DFT results

PBEsol gives Re2Zn (space group I4/mmm) (on the lattice of Re2Al) a mean distance to the nearest neighbour of 2.595 Å and a mean distance from the Zn site to its 14 nearest neighbours of 2.830 Å.

HSEsol gives PdZnP4 (space group Pc) a calculated band gap of 1.05 eV.